First-principles data

compound, symmetry, system, functional, remark, result
the 180° domain wall on (31-40) in wurtzite SiC, -, "an IDB* with a kink every 3½ cells, whose step moves those kinks, at -2% biaxial strain across the polar axis", r2SCAN+rVV10, -, d_mean(Si) inside a domain 1.862 angstrom; average silicon bond length at the domain wall 1.851 angstrom; mean silicon bond length at the transition state of the moving domain wall 1.848 angstrom
SiH₃SiH₂ on the Si-terminated tetragonal MoSi₂(112) surface at an initial O coverage of 12.1 atoms/nm², -, 1.24 nm² cell, rev-vdW-DF2, this method missed its lab check on clean surfaces; the surface itself rearranges; the layer has a lower arrangement that the search missed; may include a further rebuilding of the surface, reaction energy of formation from gaseous SiH₄ and gaseous H₂ -0.35 eV; shift in adsorption energy vs. the clean surface (positive if weaker) 0.56 eV
TaNBr3 adsorbed on N-terminated ε-TaN(10-11), -, -, rev-vdW-DF2, this method missed its lab check, "formation energy (reference phases: Ta(s), HBr(g), NH₃(g), H₂(g)) -7.50 eV"
β-Si3N4, P63/m, "interstitial Ag, charge +1, atom: N with 3 Si at 1.76 to 1.77 Å and 1 Ag at 2.39 Å, 2.4 Å from the defect", DFT (r2SCAN), -, net Bader charge on N in the ground state -2.26 e; shift in the QTAIM atomic charge of N from its value in the defect-free crystal 0.05 e
a-InGaZnO₄ cooled at a rate of 3 × 10¹² K/s, -, "O atom (bonded to 3 In; 3.94 Å from the defect) at interstitial H (charge -1; as H on metal; nearest metals In at 1.8 Å, Ga at 2.7 Å, Zn at 2.9 Å, Ga at 2.9 Å and In at 2.9 Å)", HSE06 on r2SCAN geometries, such values missed their lab check; a learned potential made the glass; usually not the lowest form at this charge; includes a lasting rearrangement of the glass, nuclear quadrupole coupling constant C_Q of ¹⁷O 5.67 MHz
"Ru(0001), with a quarter layer of O in hcp hollows (2×2)", -, "C atom (bonded to 3 H and N; C-N 1.40 Å; one of 3 alike) of intact adsorbed Al(NMe2)3, coverage 0.99 per nm²", RPBE ΔSCF on r2SCAN+rVV10 geometries, "its lab check passed, but had no case like this", "EB(C 1s) (EF = 0, calibrated to one experimental line) 284.99 eV"
wurtzite AlN, -, "Hᵢ-O_N associate, charge 0, Cs symmetry", DFT (r2SCAN), -, "interatomic distance d_H–Al from the defect H, averaged over 2 adjacent Al atoms 1.687 angstrom; interatomic distance d_O–Al from the defect O, averaged over 2 adjacent Al atoms 1.872 angstrom; total spin magnetic moment 0 μ_B"
native-oxide model for ruthenium consisting of a disordered RuO₂ layer on Ru(0001) with 3.8 OH per square nanometre, -, "reaction O-H* + RuO4 → O-RuO3(OH)*, 1.57 nm² cell", RPBE//r2SCAN+rVV10, r2SCAN+rVV10 missed its lab check on barriers; its electronic state is in doubt; one patch of a glass that a learned potential made, transition-state energy referenced to the reactants at infinite separation 0.98 eV
the reaction cyclo[C(CH2CH3)(SiCl3)CHCHCHCH]* → (EtCp)* + SiCl3* on Ni-terminated δ-Ni2Si(100) (axes b < a < c), -, -, harmonic transition-state theory on r2SCAN+rVV10//rev-vdW-DF2, "the same calculation in rev-vdW-DF2 missed its lab check on barriers; only an estimate, as no saddle converged", "lg(k_fwd/s⁻¹) at 200 °C -3.7; lg(k_fwd/s⁻¹) at 300 °C -0.5; lg(k_fwd/s⁻¹) at 400 °C 1.7; lg(k_rev/s⁻¹) at 300 °C, site-normalised, unit coverages -13.3; log10 of the reactive uptake coefficient per gas-surface collision at T = 300 °C -0.4"
the gas-phase dissociative ionization e⁻ + InMe(NH2) → In(NH2)⁺ + CH3 + 2 e⁻, -, -, CCSD(T)//ωB97X-D3(BJ), not checked against measurements, thermochemical threshold at 0 K 8.66 eV
2-atom Ag nanocluster on a single-layer 1T-HfS₂ nanosheet, -, "lowest form found, unreacted with the surface", HSE06+D3(BJ)//r2SCAN+rVV10, the same calculation in r2SCAN+rVV10 missed its lab check; the program warned about an electronic state, "−E_form per atom of the adsorbed cluster, relative to isolated adatoms (positive = stable) -0.02 eV; E_(N−1) + E1 − EN (adsorbed clusters and isolated adatom) -0.05 eV; cohesive energy per atom of the adsorbed cluster, including its bonding to the surface, vs. free atoms (positive = bound) 1.36 eV"
Nb₃Be₂, #127, -, hybrid DFT (HSE06), not checked against measurements, AFS (sum of spin-up and spin-down) 30.9 Å⁻²; ⟨vF⟩ 4.56 ×10⁵ m/s; DOS at EF 0.652 states/(eV atom)